Mo4 Nb1 Ti1 (P3m1, no. 156) by r²SCAN => volume 15.9 Å^3/atom
vacancy-ordered double perovskite cesium hexabromohafnate by GGA-PBEsol => volume 34.8 Å^3/atom